Computed values

## *SiHOCH(CH2N(CH3)2)(CH3) → *dmap + *SiH step on nickel (111), dmap: 1-dimethylamino-2-propoxide
RPBE//rev-vdW-DF2 results
remark: not checked against measurements
ΔrE for separately adsorbed species: 0.50 eV

## gas-phase dissociative electron attachment e⁻ + IrMeCl2 → IrMeCl⁻ (rearranged) + Cl
r2SCAN-D4//ωB97X-D3(BJ) results
remark: not checked against measurements; a ground state's spin is unsure
thermochemical threshold Eth(0 K): 1.43 eV

## amorphous indium gallium zinc oxide with an atomic ratio of In:Ga:Zn = 2:1:2, In atom (bonded to 5 O; to 6 O without the defect; 2.37 Å from the defect) at an O vacancy holding one H (charge +1; as H on metal; the missing O was bonded to 3 In and 1 Ga; nearest metals Ga at 1.9 Å, In at 2.2 Å, In at 2.4 Å, In at 2.5 Å and Ga at 3.4 Å)
LAK on r2SCAN geometries results
remark: such values missed their lab check, which had only other elements; a learned potential made the glass; the sign means little, as η is near 1
¹¹⁵In NQCC (C_Q): 122 MHz

## bare Ru(0001), reaction Ru(cymene)(chd) → C16H21Ru* + H* (by C-H scission; Ru(cymene)(chd) = (1,3-cyclohexadiene)(p-cymene)ruthenium) at a full inhibitor layer of acetic acid (bound by AcOH → C2H3O2* + ½ H2; 7.6 per nm²), less one molecule per cell,, 1.57 nm² cell
optB88-vdW//r2SCAN+rVV10 results
remark: not checked against measurements
ETS relative to the separated reactants: 1.17 eV
barrier height measured from the adsorbed state: 1.90 eV
TS energy on the inhibited surface relative to that on the uninhibited surface, each at its best site: 2.91 eV
E(adsorbed products) − E(separated reactants): 0.80 eV